DFT results

Q: What does DFT-PBEsol give for CoPtCu (space group P4mm)?
A: The lowest optical phonon at the zone centre (negative if imaginary) is 68.98 cm⁻¹.

Q: What does PBEsol+SOC give for the (100) surface of CeTeCl (space group P4/nmm) (film 6.6 angstroms in thickness)?
A: The work function is 4.24 eV.

Task: estimate the DFT-HSE06 result for a neutral W vacancy (14-fold site) in V4W3 (space group I4/mmm) (35-atom cell, V-rich) (remark: doubtful: it includes the strain energy of another functional's geometry).
Answer: formation energy 3.91 eV

Task: estimate the HSE12 result for a neutral missing C atom (next to 1 Nb, 4 Ta and 1 Ti) in titanium tantalum niobium carbide TiTa2NbC4 (space group P4/mmm) (32-site supercell).
Answer: density of states within about 0.4 eV of the Fermi level 0.249 states/eV per atom

Task: estimate the DFT-r2SCAN result for the rhodium gallium germanide Rh5Ga2Ge (space group Pbam).
Answer: density of states within about 0.4 eV of the Fermi level 0.523 states/eV per atom

Task: estimate the DFT-r2SCAN result for the (100) surface of Nb-Sn compound Nb8Sn (space group I4/mmm) (film 9.8 angstroms in thickness).
Answer: work function 3.82 eV

Task: estimate the TM result for a neutral Ba vacancy in BaAgSn (space group P4/nmm) (24-atom cell).
Answer: density of states within about 0.4 eV of the Fermi level 0.700 states/eV per atom

Q: What does SevenNet-0 (machine-learned potential) give for the Ag-Au-Ni-In compound AgAuNi6In2 (space group Cm)?
A: The bulk modulus is 132 GPa.

Q: What does DFT-r2SCAN give for the (101) surface of Mg-Pt-Al compound Mg4Pt5Al (space group P4/mmm) (film 8.6 angstroms in thickness)?
A: The mean distance to the nearest neighbour is 2.617 Å, the distance between the film's outermost nuclei is 8.552 Å and the shortest distance between two atoms is 2.426 Å.

Task: estimate the DFT-HSE06 result for a substitutional Cu impurity at the Ru site in W-Ru-Ni compound W2RuNi (space group P4/mmm) (1-in-8 replacement).
Answer: density of states within about 0.4 eV of the Fermi level 0.431 states/eV per atom

Q: What does rVV10 give for RhPoAt (space group C2/m)?
A: The volume is 30.5 Å³/atom.

Task: estimate the DFT-r2SCAN result for the (100) surface of Si7C (space group I-42m) (film 10.3 angstroms in thickness).
Answer: ionization energy 4.90 eV

Q: What does SevenNet-l3i5 (machine-learned potential) give for V3Cr3W2 (space group C2)?
A: The formation energy is -0.08 eV/atom.

Q: What does r2SCAN+rVV10 give for a substitutional Bi impurity at the Si site in melilite-type Sr2ZnSi2O7 (1-in-8 replacement)?
A: The net spin moment of the cell is 1 μB and the largest spin moment on one atom is 0.371 μB.

Task: estimate the DFT-r2SCAN result for the (101) surface of FeRh4 (space group I4/mmm) (7.9 Å film) (remark: not the ground state; doubtful).
Answer: surface energy 2.44 J/m2

Task: estimate the mTASK result for the (11-20) surface of Sc-Hf-Pd compound Sc3HfPd4 (space group R-3m) (film 9.3 angstroms in thickness).
Answer: work function 2.89 eV